First-principles data

Calculations on an O atom (bonded to 1 Ga and 2 Zn; 2.62 Å from the defect) at interstitial H (charge +1; as a hydroxyl; nearest metals Zn at 2.5 Å, Zn at 2.5 Å, Zn at 2.5 Å, In at 2.6 Å and Zn at 3.1 Å) in amorphous In-Ga-Zn oxide (In:Ga:Zn = 1:3:6) with r2SCAN meta-GGA (remark: not checked against measurements; a learned potential made the glass; without the cell's charged background, about 0.2 eV higher per unit of positive charge; with the core hole its sign may differ) yield an initial-state contribution to the O 1s binding energy shift from the average over O atoms in the defect-free film of -0.09 eV and a defect-induced initial-state shift in the O 1s binding energy of the same atom of 0.10 eV.

With r2SCAN meta-GGA, we obtain for an O atom (bonded to 1 In, 1 Ga and 1 Zn; 3.12 Å from the defect) at an O vacancy holding one H (charge -1; as H on metal; the missing O was bonded to 1 In and 2 Ga; nearest metals Ga at 1.7 Å, Ga at 1.8 Å, In at 2.5 Å, Ga at 3.4 Å and Zn at 3.4 Å) in melt-quenched amorphous InGaZnO4 (quench rate 270 K/ps) (remark: not checked against measurements; a learned potential made the glass; metals trap two of the electrons, and in HSE06 such forms are almost never as stable as charge +1; includes a lasting rearrangement of the glass; without the cell's charged background, about 0.2 eV higher per unit of positive charge; with the core hole its sign may differ) an initial-state contribution to the O 1s binding energy shift from the average over O atoms in the defect-free film of -0.25 eV and a defect-induced initial-state shift in the O 1s binding energy of the same atom of -0.35 eV.

With r2SCAN meta-GGA, we obtain for an O atom (bonded to 3 Ga; 3.53 Å from the defect) at an O vacancy (charge +2; the missing O was bonded to 3 Ga; nearest metals Ga at 2.1 Å, Ga at 2.4 Å, Ga at 3.0 Å, Ga at 3.2 Å and Ga at 3.5 Å) in amorphous Ga2O3 (remark: not checked against measurements; a learned potential made the glass; the structure isn't a minimum in HSE06; includes a lasting rearrangement of the glass; without the cell's charged background, about 0.2 eV higher per unit of positive charge; with the core hole its sign may differ) an initial-state contribution to the O 1s binding energy shift from the average over O atoms in the defect-free film of -0.43 eV and a defect-induced initial-state shift in the O 1s binding energy of the same atom of 0.10 eV.

With r2SCAN meta-GGA, we obtain for an O atom (bonded to 2 In and 1 Ga; to 3 In and 1 Ga without the defect; 2.47 Å from the defect) at an O vacancy (charge +2; the missing O was bonded to 3 In and 1 Ga; nearest metals In at 2.2 Å, Ga at 2.3 Å, In at 2.3 Å, In at 2.8 Å and Ga at 3.1 Å) in amorphous In-Ga oxide (In:Ga = 3:1) (remark: not checked against measurements; a learned potential made the glass; without the cell's charged background, about 0.2 eV higher per unit of positive charge; with the core hole its sign may differ) an initial-state contribution to the O 1s binding energy shift from the average over O atoms in the defect-free film of 0.21 eV and a defect-induced initial-state shift in the O 1s binding energy of the same atom of 0.55 eV.

Calculations on an O atom (bonded to 2 Ga and 1 Zn; 3.06 Å from the defect) at interstitial H (charge +1; as a hydroxyl; nearest metals Ga at 2.3 Å, Zn at 2.4 Å, Ga at 3.3 Å, Zn at 3.3 Å and Zn at 3.4 Å) in In-Ga-Zn oxide (amorphous, 1:3:2 metal atomic ratio) with r2SCAN meta-GGA (remark: not checked against measurements; a learned potential made the glass; without the cell's charged background, about 0.2 eV higher per unit of positive charge; with the core hole its sign may differ) yield an initial-state contribution to the O 1s binding energy shift from the average over O atoms in the defect-free film of 0.76 eV and a defect-induced initial-state shift in the O 1s binding energy of the same atom of 0.13 eV.

With r2SCAN meta-GGA, we obtain for an O atom (bonded to 2 In and 1 Ga; 3.20 Å from the defect) at interstitial H (charge -1; as a hydroxyl; nearest metals In at 2.6 Å, In at 2.6 Å, In at 2.7 Å, Ga at 2.8 Å and In at 2.8 Å) in In-Ga-Zn oxide (amorphous, 2:2:1 metal atomic ratio) (remark: not checked against measurements; a learned potential made the glass; it may ionize in a larger cell; metals trap two of the electrons, and in HSE06 such forms are almost never as stable as charge +1; without the cell's charged background, about 0.2 eV higher per unit of positive charge; with the core hole its sign may differ) an initial-state contribution to the O 1s binding energy shift from the average over O atoms in the defect-free film of -0.55 eV and a defect-induced initial-state shift in the O 1s binding energy of the same atom of -0.18 eV.

Calculations on an O atom (bonded to 1 In and 2 Ga; 3.36 Å from the defect) at interstitial H (charge -1; as H on metal; nearest metals In at 1.7 Å, In at 2.0 Å, Ga at 3.2 Å, Ga at 3.5 Å and In at 3.5 Å) in non-crystalline In-Ga oxide of metal composition In:Ga = 1:1 with r2SCAN meta-GGA (remark: not checked against measurements; a learned potential made the glass; usually not the lowest form at this charge; includes a lasting rearrangement of the glass; without the cell's charged background, about 0.2 eV higher per unit of positive charge; with the core hole its sign may differ) yield an initial-state contribution to the O 1s binding energy shift from the average over O atoms in the defect-free film of 0.36 eV and a defect-induced initial-state shift in the O 1s binding energy of the same atom of -0.15 eV.

Calculations on an O atom (bonded to 1 In and 3 Zn; 3.14 Å from the defect) at interstitial H (charge -1; as H on metal; nearest metals Zn at 1.7 Å, In at 1.8 Å, In at 2.4 Å, In at 3.1 Å and Zn at 3.6 Å) in In-Ga-Zn oxide (amorphous, 2:1:2 metal atomic ratio) with r2SCAN meta-GGA (remark: not checked against measurements; a learned potential made the glass; usually not the lowest form at this charge; without the cell's charged background, about 0.2 eV higher per unit of positive charge; with the core hole its sign may differ) yield an initial-state contribution to the O 1s binding energy shift from the average over O atoms in the defect-free film of -0.21 eV and a defect-induced initial-state shift in the O 1s binding energy of the same atom of -0.12 eV.

With r2SCAN meta-GGA, we obtain for an O atom (bonded to 3 In and 1 Zn; 3.97 Å from the defect) at interstitial H (charge -1; as H on metal; nearest metals Zn at 1.7 Å, In at 1.9 Å, In at 2.9 Å, Zn at 3.1 Å and In at 3.5 Å) in In-Ga-Zn oxide (amorphous, 5:1:3 metal atomic ratio) (remark: not checked against measurements; a learned potential made the glass; usually not the lowest form at this charge; includes a lasting rearrangement of the glass; without the cell's charged background, about 0.2 eV higher per unit of positive charge; with the core hole its sign may differ) an initial-state contribution to the O 1s binding energy shift from the average over O atoms in the defect-free film of -0.36 eV and a defect-induced initial-state shift in the O 1s binding energy of the same atom of -0.30 eV.

Calculations on an O atom (bonded to 3 In; 3.99 Å from the defect) at an O vacancy holding two H (charge 0; as two H on metals; the missing O was bonded to 3 In; nearest metals In at 2.0 Å, In at 2.1 Å, In at 2.3 Å, In at 2.8 Å and In at 3.3 Å) in non-crystalline In-Zn oxide of metal composition In:Zn = 5:1 with r2SCAN meta-GGA (remark: not checked against measurements; a learned potential made the glass; with the core hole its sign may differ) yield an initial-state contribution to the O 1s binding energy shift from the average over O atoms in the defect-free film of 0.00 eV and a defect-induced initial-state shift in the O 1s binding energy of the same atom of 0.01 eV.

With PBEsol on HSE06 geometries, we obtain for the model's only O atom bonded to one Al and one In in the amorphous Al2O3 in a stack of In-terminated InP(001)/Al2O3 heterostructure (remark: atoms' shifts narrowly missed their lab check; one small model of the interface) an initial-state contribution to the O 1s binding-energy shift, measured from the mean line inside amorphous Al2O3 of -0.01 eV.

With r2SCAN meta-GGA, we obtain for an O atom (bonded to 4 In; 2.86 Å from the defect) at interstitial H (charge -1; as a hydroxyl; nearest metals In at 2.5 Å, Ga at 2.5 Å, In at 2.6 Å, In at 2.6 Å and In at 2.9 Å) in amorphous In-Ga oxide (In:Ga = 2:1) (remark: not checked against measurements; a learned potential made the glass; it may ionize in a larger cell; metals trap two of the electrons, and in HSE06 such forms are almost never as stable as charge +1; includes a lasting rearrangement of the glass; without the cell's charged background, about 0.2 eV higher per unit of positive charge; with the core hole its sign may differ) an initial-state contribution to the O 1s binding energy shift from the average over O atoms in the defect-free film of 0.05 eV and a defect-induced initial-state shift in the O 1s binding energy of the same atom of 0.03 eV.

With r2SCAN meta-GGA, we obtain for an O atom (bonded to 3 Ga; 2.57 Å from the defect) at an O vacancy holding two H (charge +2; as one H on metal and a hydroxyl; the missing O was bonded to 3 Ga; nearest metals Ga at 1.6 Å, Ga at 2.0 Å, Ga at 2.7 Å, Ga at 3.4 Å and Ga at 3.4 Å) in non-crystalline Ga-Zn oxide of metal composition Ga:Zn = 2:1 (remark: not checked against measurements; a learned potential made the glass; includes a lasting rearrangement of the glass; without the cell's charged background, about 0.2 eV higher per unit of positive charge; with the core hole its sign may differ) an initial-state contribution to the O 1s binding energy shift from the average over O atoms in the defect-free film of 0.53 eV and a defect-induced initial-state shift in the O 1s binding energy of the same atom of 0.25 eV.

With r2SCAN meta-GGA, we obtain for an O atom (bonded to 4 In; 3.29 Å from the defect) at an O vacancy (charge +2; the missing O was bonded to 4 In; nearest metals In at 2.3 Å, In at 2.4 Å, In at 2.4 Å, In at 2.8 Å and In at 3.4 Å) in amorphous In-Ga-Zn oxide (In:Ga:Zn = 10:1:1) (remark: not checked against measurements; a learned potential made the glass; without the cell's charged background, about 0.2 eV higher per unit of positive charge; with the core hole its sign may differ) an initial-state contribution to the O 1s binding energy shift from the average over O atoms in the defect-free film of 0.36 eV and a defect-induced initial-state shift in the O 1s binding energy of the same atom of 0.09 eV.

Calculations on an O atom (bonded to 1 In and 3 Zn; 1.77 Å from the defect) at interstitial H (charge -1; as a hydroxyl; nearest metals Zn at 2.2 Å, Zn at 2.3 Å, In at 2.5 Å, In at 2.6 Å and In at 2.6 Å) in non-crystalline In-Zn oxide of metal composition In:Zn = 1:3 with r2SCAN meta-GGA (remark: not checked against measurements; a learned potential made the glass; it may ionize in a larger cell; metals trap two of the electrons, and in HSE06 such forms are almost never as stable as charge +1; includes a lasting rearrangement of the glass; without the cell's charged background, about 0.2 eV higher per unit of positive charge; with the core hole its sign may differ) yield an initial-state contribution to the O 1s binding energy shift from the average over O atoms in the defect-free film of 0.41 eV and a defect-induced initial-state shift in the O 1s binding energy of the same atom of 0.11 eV.

With r2SCAN meta-GGA, we obtain for an O atom (bonded to 4 In; 3.40 Å from the defect) at an O vacancy holding one H (charge -1; as H on metal; the missing O was bonded to 4 In; nearest metals In at 1.7 Å, In at 2.2 Å, In at 2.3 Å, In at 2.6 Å and In at 3.7 Å) in In-Ga-Zn oxide (amorphous, 5:1:6 metal atomic ratio) (remark: not checked against measurements; a learned potential made the glass; it may ionize in a larger cell; metals trap two of the electrons, and in HSE06 such forms are almost never as stable as charge +1; without the cell's charged background, about 0.2 eV higher per unit of positive charge; with the core hole its sign may differ) an initial-state contribution to the O 1s binding energy shift from the average over O atoms in the defect-free film of -0.23 eV and a defect-induced initial-state shift in the O 1s binding energy of the same atom of -0.30 eV.

With r2SCAN meta-GGA, we obtain for an O atom (bonded to 1 In and 2 Ga; 2.86 Å from the defect) at an O vacancy holding one H (charge +1; as H on metal; the missing O was bonded to 1 In, 1 Ga and 2 Zn; nearest metals Zn at 2.0 Å, Zn at 2.0 Å, In at 2.5 Å, Ga at 2.9 Å and Ga at 3.2 Å) in In-Ga-Zn oxide (amorphous, 3:1:2 metal atomic ratio) (remark: not checked against measurements; a learned potential made the glass; without the cell's charged background, about 0.2 eV higher per unit of positive charge; with the core hole its sign may differ) an initial-state contribution to the O 1s binding energy shift from the average over O atoms in the defect-free film of 0.29 eV and a defect-induced initial-state shift in the O 1s binding energy of the same atom of 0.19 eV.

Calculations on an O atom (bonded to 1 Ga and 2 Zn; 3.12 Å from the defect) at an O vacancy holding two H (charge +2; as one H on metal and a hydroxyl; the missing O was bonded to 4 Zn; nearest metals Zn at 2.1 Å, Zn at 2.2 Å, Zn at 2.3 Å, Zn at 2.8 Å and Zn at 3.7 Å) in non-crystalline Ga-Zn oxide of metal composition Ga:Zn = 1:5 with r2SCAN meta-GGA (remark: not checked against measurements; a learned potential made the glass; without the cell's charged background, about 0.2 eV higher per unit of positive charge; with the core hole its sign may differ) yield an initial-state contribution to the O 1s binding energy shift from the average over O atoms in the defect-free film of -0.31 eV and a defect-induced initial-state shift in the O 1s binding energy of the same atom of 0.19 eV.

With r2SCAN meta-GGA, we obtain for an O atom (bonded to 1 In, 1 Ga and 1 Zn; 3.04 Å from the defect) at an O vacancy holding one H (charge +1; as H on metal; the missing O was bonded to 1 Ga and 2 Zn; nearest metals Ga at 1.9 Å, Zn at 2.0 Å, Zn at 2.8 Å, Zn at 3.0 Å and Zn at 3.3 Å) in In-Ga-Zn oxide (amorphous, 2:1:1 metal atomic ratio) (remark: not checked against measurements; a learned potential made the glass; without the cell's charged background, about 0.2 eV higher per unit of positive charge; with the core hole its sign may differ) an initial-state contribution to the O 1s binding energy shift from the average over O atoms in the defect-free film of -0.10 eV and a defect-induced initial-state shift in the O 1s binding energy of the same atom of 0.17 eV.

Calculations on an O atom (bonded to 1 In, 1 Ga and 2 Zn; 3.42 Å from the defect) at interstitial H (charge +1; as a hydroxyl; nearest metals Zn at 2.3 Å, Ga at 2.4 Å, Ga at 2.7 Å, Zn at 2.8 Å and Zn at 3.2 Å) in In-Ga-Zn oxide (amorphous, 1:1:4 metal atomic ratio) with r2SCAN meta-GGA (remark: not checked against measurements; a learned potential made the glass; includes a lasting rearrangement of the glass; without the cell's charged background, about 0.2 eV higher per unit of positive charge; with the core hole its sign may differ) yield an initial-state contribution to the O 1s binding energy shift from the average over O atoms in the defect-free film of -0.07 eV and a defect-induced initial-state shift in the O 1s binding energy of the same atom of -0.17 eV.

With r2SCAN meta-GGA, we obtain for an O atom (bonded to 4 In; 3.52 Å from the defect) at interstitial H (charge -1; as H on metal; nearest metals In at 1.9 Å, In at 2.1 Å, In at 3.6 Å, In at 3.7 Å and In at 3.8 Å) in non-crystalline In-Zn oxide of metal composition In:Zn = 2:1 (remark: not checked against measurements; a learned potential made the glass; usually not the lowest form at this charge; without the cell's charged background, about 0.2 eV higher per unit of positive charge; with the core hole its sign may differ) an initial-state contribution to the O 1s binding energy shift from the average over O atoms in the defect-free film of -0.04 eV and a defect-induced initial-state shift in the O 1s binding energy of the same atom of -0.10 eV.

With r2SCAN meta-GGA, we obtain for an O atom (of a hydroxyl; neighbours Zn at 2.00 Å (which has 4 O), In at 2.13 Å (6 O), In at 2.22 Å (6 O); H at 1.026 Å; 1.03 Å from the defect) at interstitial H (charge +1; as a hydroxyl; nearest metals Zn at 2.2 Å, Zn at 2.6 Å, In at 2.6 Å, In at 2.7 Å and In at 2.8 Å) in In-Ga-Zn oxide (amorphous, 4:2:3 metal atomic ratio) (remark: not checked against measurements; a learned potential made the glass; without the cell's charged background, about 0.2 eV higher per unit of positive charge; with the core hole its sign may differ) an initial-state contribution to the O 1s binding energy shift from the average over O atoms in the defect-free film of 0.77 eV and a defect-induced initial-state shift in the O 1s binding energy of the same atom of 1.23 eV.

Calculations on an O atom (bonded to 2 In and 2 Zn; 2.94 Å from the defect) at interstitial H (charge +1; as a hydroxyl; nearest metals Zn at 2.4 Å, In at 2.6 Å, In at 2.6 Å, Ga at 2.9 Å and Ga at 3.0 Å) in amorphous In-Ga-Zn oxide (In:Ga:Zn = 1:2:1) with r2SCAN meta-GGA (remark: not checked against measurements; a learned potential made the glass; without the cell's charged background, about 0.2 eV higher per unit of positive charge; with the core hole its sign may differ) yield an initial-state contribution to the O 1s binding energy shift from the average over O atoms in the defect-free film of 0.25 eV and a defect-induced initial-state shift in the O 1s binding energy of the same atom of 0.22 eV.

With r2SCAN meta-GGA, we obtain for an O atom (bonded to 2 In, 1 Ga and 1 Zn; 2.97 Å from the defect) at an O vacancy (charge 0; the missing O was bonded to 1 In, 1 Ga and 2 Zn; nearest metals In at 1.5 Å, Zn at 2.2 Å, Zn at 2.3 Å, Ga at 2.7 Å and Zn at 3.5 Å) in amorphous In-Ga-Zn oxide (In:Ga:Zn = 1:1:2) (remark: not checked against measurements; a learned potential made the glass; with the core hole its sign may differ) an initial-state contribution to the O 1s binding energy shift from the average over O atoms in the defect-free film of 0.33 eV and a defect-induced initial-state shift in the O 1s binding energy of the same atom of 0.04 eV.

With r2SCAN meta-GGA, we obtain for an O atom (bonded to 1 In and 2 Zn; 3.14 Å from the defect) at an O vacancy (charge 0; the missing O was bonded to 1 In and 3 Zn; nearest metals In at 1.7 Å, Zn at 1.7 Å, Zn at 1.7 Å, Zn at 2.6 Å and Zn at 3.3 Å) in non-crystalline In-Zn oxide of metal composition In:Zn = 1:1 (remark: not checked against measurements; a learned potential made the glass; with the core hole its sign may differ) an initial-state contribution to the O 1s binding energy shift from the average over O atoms in the defect-free film of -0.28 eV and a defect-induced initial-state shift in the O 1s binding energy of the same atom of -0.11 eV.

With r2SCAN meta-GGA, we obtain for an O atom (bonded to 2 In and 1 Ga; 3.24 Å from the defect) at an O vacancy holding one H (charge -1; as H on metal; the missing O was bonded to 1 In and 2 Ga; nearest metals Ga at 1.5 Å, In at 1.6 Å, Ga at 2.3 Å, Ga at 3.3 Å and Zn at 3.6 Å) in In-Ga-Zn oxide (amorphous, 1:4:1 metal atomic ratio) (remark: not checked against measurements; a learned potential made the glass; metals trap two of the electrons, and in HSE06 such forms are almost never as stable as charge +1; without the cell's charged background, about 0.2 eV higher per unit of positive charge; with the core hole its sign may differ) an initial-state contribution to the O 1s binding energy shift from the average over O atoms in the defect-free film of -0.04 eV and a defect-induced initial-state shift in the O 1s binding energy of the same atom of -0.16 eV.